{"compound": "monoclinic hafnia", "system": "V_O-N_O complex, on O bonded to 4 Hf at 2.20 Å on average and O bonded to 4 Hf at 2.20 Å on average, magnetization 1 μB per cell at charge 0 and 0 μB per cell at charge -1, not the lowest-energy form at charge 0", "method": "HISS", "remark": "such values missed their lab check", "photon energy of vertical emission on electron capture at charge 0, if radiative [eV]": 0.93, "vertical defect-to-conduction-band transition energy, initial charge -1 [eV]": 2.97}
{"compound": "alpha-quartz SiO2", "space_group": "P3221", "system": "C on O's site next to interstitial Cu, net spin 1 μB at charge 0 and 0 μB at charge -1, in a metastable form at charge -1", "method": "DFT-HSE06", "remark": "such energies were too low in their lab check", "photon energy of vertical emission on electron capture at charge 0, if radiative [eV]": 1.26, "vertical defect-to-conduction-band transition energy, initial charge -1 [eV]": 3.34, "vertical photoluminescence energy for hole capture at charge -1 [eV]": 4.48, "E_opt (vertical), hole photoionization to the valence band from charge 0 [eV]": 6.56}
{"compound": "HfZrO4", "space_group": "Pc", "system": "S on O's site, on the O site with 1 Hf + 2 Zr neighbours at a mean 2.11 Å, net spin 0 μB at charge 0 and 1 μB at charge -1, in a metastable form at charge 0", "method": "HISS", "remark": "the host also self-traps holes; such values missed their lab check", "vertical photoluminescence energy for hole capture at charge -1 [eV]": 5.12}